First-principles data

- TaFeP (210) (space group Pnma, No. 62), NM calculation: r2SCAN+rVV10 work function 4.45 eV
- Ba9Sn4O17 (space group I-4): r2SCAN density 6.54 g/cm³, energy above competing phases 13 meV/atom, cohesive energy 5.26 eV/atom
- Cs2Pt (space group P63/mmc, No. 194): r2SCAN+rVV10 density 7.05 g/cm³, cohesive energy 2.64 eV/atom
- MoGaGe (111) (space group Fdd2, No. 43): r2SCAN adsorption energy of whole CO in r2SCAN -1.60 eV
- SeO2 (space group P42/mbc, No. 135): r2SCAN+rVV10 static permittivity behind the polarons 9.9, mean energy of the longitudinal polar phonons 66 meV
- LiSr4BiTe3 (space group Pbcm): r2SCAN+rVV10 density 5.04 g/cm³, energy above competing phases 39 meV/atom, cohesive energy 3.81 eV/atom
- ordered Hf0.5Zr0.5Ni3 (space group P63/mmc, No. 194): r2SCAN density 10.17 g/cm³, energy above competing phases 5 meV/atom, cohesive energy 5.46 eV/atom, states at Fermi level 0.16 per eV per atom
- Cs3Bi5O9 (space group P31m): r2SCAN+rVV10 calculated band gap 2.29 eV